Calculations on [Sn(NH3)(OH)(H2O)2]+ in aqueous media (distorted seesaw, singlet) with ωB97M-V/SMD//B3LYP-D4 with no outer waters yield an intrinsic atomic orbital charge on Sn of 1.11 e, an intrinsic atomic orbital charge on the ammonia ligand of 0.26 e, an intrinsic atomic orbital charge on the hydroxide ligand of -0.60 e, a mean intrinsic atomic orbital charge per water ligand of 0.11 e and an intrinsic atomic orbital charge on the most positive H of 0.427 e.